Simulation summary

Q: What does optB86b-vdW give for Bi2ZnB2O7 in Pba2?
A: The isotropic shear modulus is 46.0 GPa, the isotropic Young's modulus is 120 GPa, the isotropic Poisson's ratio is 0.305, the elastic constant C11 is 170 GPa, the elastic constant C12 is 69.4 GPa and the elastic constant C13 is 70.1 GPa.